Computed values

## intermetallic Cu9Zn2 (C2/m)
vdW-DF3-opt2 results
remark: doubtful: it includes the strain energy of another functional's geometry
formation energy: -0.05 eV/atom

## Ba1 O3 P1 (Fm-3m)
PBEsol results
mean electron effective mass: 0.32 m_e

## C2 Ge2 Nb3 Ti1 (P3m1)
HSE06 results
volume: 13.9 Å³/atom

## InSc2Al4N7 (R3m), -2% biaxial strain in the (0001) plane
PET-MAD-S 1.6 (machine-learned potential) results
energy relative to the unstrained cell: 11.94 meV/atom
mean in-plane stress, positive in tension: -8.031 GPa

## indium gallium aluminum phosphide InGa4Al2P7 (R3m)
r²SCAN results
remark: doubtful
mean electron effective mass: 0.40 m_e

## lithium iridium sulfide LiIrS2 (P-3m1)
HISS results
calculated band gap: 2.75 eV

## Ge4 Si7 Sn1 (P3m1)
vdW-DF2 results
volume: 24.1 Å³/atom

## Cs2 F6 Li1 N1 (Fm-3m), under 3 GPa pressure
HSE06 results
calculated smallest direct gap: 4.333 eV

## copper aluminum selenide CuAl5Se8 (F-43m), cell parameters taken from CuCr5Se8
HSE06 results
calculated band gap: 1.86 eV

## Pb3CdSe2Te2 (R-3m), +0.75% biaxial strain in the (11-20) plane
PBEsol results
volume: 29.3 Å³/atom

## C2 Hf4 In1 Sb1 (P-6m2)
PBEsol results
reflectance at 589 nm: 49.95 %
refractive index at 589 nm: 2.871
extinction coefficient at 589 nm: 2.821
refractive index at 193 nm: 1.757
extinction coefficient at 193 nm: 2.320

## Cs4Au2AsP (Amm2), -2.4% uniaxial strain along [100]
PBEsol results
calculated band gap: 0.69 eV